{"formula": "LiAg7Ge4Se4S8", "sg": "P1, triclinic", "xc": "r²SCANh", "theoretical band gap [eV]": 1.72}